DFT results

amorphous indium-gallium oxide (1:2 In:Ga), O atom (bonded to 1 In and 2 Ga; 3.98 Å from the defect) at interstitial H (charge -1; as a hydroxyl; nearest metals Ga at 2.4 Å, In at 2.6 Å, Ga at 2.7 Å, Ga at 2.8 Å and Ga at 3.1 Å) by LAK on r2SCAN geometries (remark: such values missed their lab check; a learned potential made the glass; metals trap two of the electrons, and in HSE06 such forms are almost never as stable as charge +1; includes a lasting rearrangement of the glass) -> ¹⁷O C_Q 4.40 MHz
HfO$_{2}$:Eu (Pca2₁, 6.25% cation-site substitution, 1.56% of O sites vacant for charge balance), no applied stress, Hf$_{30}$Eu$_{2}$O$_{63}$ quasirandom supercell (one configuration), homogeneous reversal via polar-spacer layer interchange by DFT-LDA (remark: not checked against measurements) -> reaction energy of polarization switching, E$_{final}$ − E$_{initial}$, without dopant rearrangement 20.8 meV per formula unit, c-axis spontaneous polarization, half the polarization change on switching 51.1 μC/cm²